Formula & Symmetry & Method & Remark & Net magnetic moment [μB per atom] \\
\hline
KRhO$_2$ & R-3m, no. 166 & r²SCANh & - & 0.00 \\
BaLaPt2Sb2 & P-3m1 & DFT-r2SCAN & - & 0.00 \\
copper tungsten selenide & Pma2, no. 28 & r²SCAN+D4 & - & 0.00 \\
tellurium tetrachloride & I4$_1$/amd, no. 141 & r²SCAN+rVV10 & - & 0.00 \\
KB$_5$C & Pmc2$_1$, no. 26 & DFT-r2SCAN & - & 0.00 \\
chalcopyrite copper gallium sulfide & - & HSE06+D3 & - & 0.00 \\
CaMgZn2Si2 & P-6m2 & DFT-r2SCAN & - & 0.00 \\
Cs$_2$LuF$_5$ & Amm2, no. 38 & PBE0 & - & 0.00 \\
Heusler Ru$_2$VSi & - & DFT-PBEsol & - & 0.00 \\
Sr$_5$Ag$_6$Te$_2$ & P-3m1, no. 164 & r²SCAN+rVV10 & - & 0.00 \\
Ti2AlC MAX phase & P63/mmc & DFT-PBEsol & - & 0.00 \\
Nb$_2$Ga$_2$C & R-3m, no. 166 & DFT-r2SCAN & - & 0.00 \\
ThPd$_3$ & I4/mmm, no. 139 & DFT-r2SCAN & - & 0.00 \\
silver niobate & Pmc2$_1$, no. 26 & DFT-r2SCAN & - & 0.00 \\
SbOCl & P21/c & r²SCAN+rVV10 & - & 0.00 \\
Rb2MnVBr6 & P21/c & r²SCAN+U+rVV10 & - & 0.80 \\
Be(N$_3$)Cl & P2/c, no. 13 & DFT-r2SCAN & - & 0.00 \\
Sc$_2$CO & R-3m, no. 166 & DFT-r2SCAN & - & 0.00 \\
Ca2NiHg & Fm-3m & DFT-r2SCAN & - & 0.00 \\
KCuZrSe$_3$ & Cmcm, no. 63 & DFT-HSE06 & - & 0.00 \\
C15 LaPt2 & Fd-3m & DFT-r2SCAN & - & 0.00 \\
NdScNi$_4$ & F-43m, no. 216 & DFT-r2SCAN & 4f moments left out & 0.00 \\
LiDyO$_2$ & P2$_1$/c, no. 14 & DFT-r2SCAN & 4f moments left out & 0.00 \\
RbScBrCl$_2$ & Cmcm, no. 63 & DFT-PBE & - & 0.04 \\